DFT results

* reaction ZrCl4(g) + SiH4(g) → Zr(SiH3)Cl3(g) + HCl(g): ωB97X-D3(BJ) Zr-Si distance (new bond, first product) 2.69 angstrom, MBO(Zr–Si) for the new bond in the first product 0.97, partial atomic charge (Hirshfeld) on Zr in product 1 0.56 e, distance between the newly bonded H and Cl atoms in the second product 1.28 angstrom, MBO of the newly formed H–Cl bond in product 2 0.99